Calculated properties

formula & case & theory & remark & magnitude of the vacuum-level step across the film [eV] \\
\hline
a free-standing (201) film of 8 cation layers cut from antipolar orthorhombic (Pbca) ZrO2 & indexed on a 10.1 × 5.3 × 5.1 Å cell, with 6 H2O taken up on each face per 75 Å² cell & LDA on r2SCAN+rVV10 geometries & not checked against measurements; some molecules are loosely bound and turn easily; sensitive to the arrangement of H & 0.00 \\
slab model of the monoclinic Hf0.5Zr0.5O2 (001) surface (P21/c, free-standing, 2 cation layers) & ordering: alternating Hf/Zr planes, surface substitution: O → 2 F, substitutions per face per cell: 2, cell area: 27 Å² & LDA on r2SCAN+rVV10 geometries & not checked against measurements & 0.05 \\